{"formula": "Lu3TlN", "sg": "Pm-3m", "xc": "r2SCAN", "DOS at EF with SOC [per eV per atom]": 0.37}